HSE06+D3 gives a free-standing 2D crystal of Te2As2Se (space group R-3m) (2 layers) a mean nearest-neighbour (NN) spacing of 2.780 Å, a thickness excluding van der Waals radii of 16.34 Å and a mean spacing of neighbouring layers of 9.811 Å.